First-principles data

CaO₅Zr₂(110) surface (Cmcm), against: GaAs / band alignment (HSE06, as a correction to r²SCAN) / barrier height for electron injection from GaAs (HSE06): 2.97 eV / HSE06 hole injection barrier from GaAs: 1.65 eV / lower of the electron and hole barriers from GaAs (HSE06, most stable facet): 1.65 eV
O₅Sc₂Ti(13̄0) surface (P1) / band alignment (HSE06, as a correction to r²SCAN) (remark: a learned potential puts a cut that couldn't be used 0.10 J/m² lower) / barrier height for electron injection from GaAs (HSE06): 1.81 eV / HSE06 hole injection barrier from GaAs: 1.88 eV / lower of the electron and hole barriers from GaAs (HSE06, most stable facet): 1.81 eV
Ho2MgGeO6 (Pmc21), (110) surface / band alignment (HSE06, as a correction to r²SCAN) (remark: 4f levels left out) / barrier height for electron injection from GaAs (HSE06): 1.27 eV / HSE06 hole injection barrier from GaAs: 1.73 eV / lower of the electron and hole barriers from GaAs (HSE06, most stable facet): 1.27 eV
Mo₂O₉Ra₃(0001) surface (R3̄m) / band alignment (HSE06, as a correction to r²SCAN+U) (remark: about 1.6 eV less on a face of like energy; the crystal distorts in a learned potential) / barrier height for electron injection from GaAs (HSE06): 1.93 eV